Calculated properties

An O atom (bonded to 2 In and 2 Zn; 3.21 Å from the defect) at interstitial H (charge +1; as a hydroxyl; nearest metals Ga at 2.5 Å, Zn at 2.6 Å, Ga at 2.7 Å, In at 2.7 Å and In at 2.8 Å) in amorphous In-Ga-Zn oxide (In:Ga:Zn = 1:1:2) was studied in HSE06 on r²SCAN geometries (remark: such values missed their lab check; a learned potential made the glass; includes a lasting rearrangement of the glass), where its ¹⁷O QCC (C_Q) equals 1.29 MHz. An O atom (bonded to 1 In and 2 Ga; 2.85 Å from the defect) (the lower in coupling of 2 such) at an O vacancy holding two H (charge +2; as one H on metal and a hydroxyl; the missing O was bonded to 3 Ga; nearest metals Ga at 1.9 Å, Ga at 1.9 Å, Ga at 3.1 Å, Ga at 3.8 Å and Ga at 3.9 Å) in amorphous In-Ga-O with In:Ga = 1:5 was studied in r2SCAN meta-GGA (remark: such values missed their lab check; a learned potential made the glass), where its ¹⁷O QCC (C_Q) equals 4.84 MHz and its η (EFG) equals 0.85.